Calculated properties

Within DFT (LDA), a two-dimensional (2D) nanosheet of NbSe2I2 (space group No. 12) (1 layer) is found to have an electron affinity of 4.27 eV. Within DFT-r2SCAN, phosphorus at the oxygen position (PO) in Hf6O (space group No. 12) (1 in 4) is found to have a lattice constant a of 5.585 Å, a lattice constant b of 9.690 Å, a lattice constant c of 5.200 Å, a mean distance from the doped site to its 6 nearest neighbours of 2.439 Å and a change in volume per atom of 3.313 %. A two-dimensional (2D) nanosheet of Sr2TeBr2 (space group No. 166) (3 layers) was studied in TASK (remark: doubtful: the result may owe much to the strain of another method's geometry), where its calculated band gap equals 4.42 eV. a Zn2AgY3Mg3(10-10) slab (space group No. 189) (6.5 Å film) was studied in DFT-HSE06, where its work function equals 2.92 eV. Vanadium at the iron position (next to 8 Fe) in triiron silicide (space group No. 225) (1 in 24) was studied in DFT-PBEsol, where its density of states within about 0.4 eV of the Fermi level equals 0.865 states/eV per atom, its spin polarisation near the Fermi level equals 29.58 %, its net spin moment of the cell equals 30.61 μB and its largest spin moment on one atom equals 2.511 μB. YLuS2Te (space group C2) was studied in DFT-PBEsol (remark: doubtful: it relaxed to a cell whose proportions differ from the given one's by over 8%), where its shear modulus (Hill average) equals 25.32 GPa, its Young's modulus (Hill average) equals 65.08 GPa, its energy of mixing from Lu2S2Te and Y2S2Te in the Immm structure equals 1.903 meV/atom, its Poisson's ratio (Hill average) equals 0.285, its longitudinal speed of sound in a polycrystal equals 3.961 km/s and its transverse speed of sound in a polycrystal equals 2.172 km/s. Within DFT-r2SCAN, lead at the indium position (PbIn) in indium(III) arsenate (space group No. 63) (1 in 8) is found to have a substitution energy of 2.69 eV. Within DFT-r2SCAN, Ca3Sr2Ba (space group No. 123) is found to have a lattice constant a of 4.758 Å and a lattice constant c of 13.59 Å. Within DFT-HSE06, aluminum at the gallium position (AlGa) (site 3 of 4) in Ga9ZnMg2 (space group No. 123) (1 in 18) (remark: doubtful: it includes the strain energy of another functional's geometry) is found to have a substitution energy of 0.09 eV. Within DFT-PBEsol, Ni2Co2Pt3FePd2 (space group No. 107) is found to have a density of 14.06 g/cm³, a mean distance to the nearest neighbour of 2.580 Å, a lattice constant a of 3.746 Å, a lattice constant c of 36.67 Å, a mean distance from Fe to its 8 nearest neighbours of 2.560 Å and a mean distance from Pt to its 8 nearest neighbours of 2.599 Å. Within DFT-r2SCAN, K substituting for Ba in Ba2PdO2F2 (space group I4/mmm) (1 in 10) is found to have a substitution energy of 3.82 eV. Cadmium at the germanium position (CdGe) in dinickel germanide (space group No. 194) (1 in 12) was studied in DFT-HSE06 (remark: doubtful: it includes the strain energy of another functional's geometry), where its substitution energy equals 1.50 eV.